Simulation summary

r²SCAN gives CaZnGa (space group P63/mmc) a formation energy of -0.46 eV per atom.

HSE06 gives cesium telluride (CsTe) (space group Immm) a theoretical least direct gap of 2.04 eV.

PBE+U predicts that Ba4CoO5 (space group P4/nmm) has a density of 5.94 g/cm³.

PBEsol predicts that potassium oxide (KO₃) (space group I4/mcm) has a magnetic moment of 0.00 μB per atom.

r2SCAN+rVV10 gives spinel Lu₂MgSe₄ a magnetic moment of 0.00 μB per atom.

PBE predicts that the Y-Ni-In compound Y₂Ni₂In (space group Cmmm) has a formation energy of -0.54 eV per atom.

r²SCAN predicts that strontium oxide (SrO₂) (space group I4/mmm) has an electronic permittivity by r2SCAN of 3.10.

r²SCAN predicts that lithium iron arsenide (LiFe₃As₂) (space group P4mm) has a largest atomic moment of 3.11 μB, a magnetisation of 0.19 T, a size of the spin polarisation at Fermi level of 14 % and a lead of parallel spins over the best other order of -27.4 meV per magnetic atom.

r²SCAN predicts that the Na-Pd compound NaPd (space group P6₃/mmc) has a shear modulus of 19 GPa and a Young's modulus of 50 GPa.

r2SCAN+rVV10 gives NiFe₂O₂F₄ (space group C2/m) a volume of 10.7 Å³ per atom.

r²SCAN predicts that the Lu-Ni-Cu-Al compound Lu₃Ni₂CuAl₃ (space group P-62m) has a bulk modulus of 106 GPa.

r²SCAN predicts that the Li-Ti-Cu compound LiTiCu₄ (space group F-43m) has a magnetic moment of 0.00 μB per atom.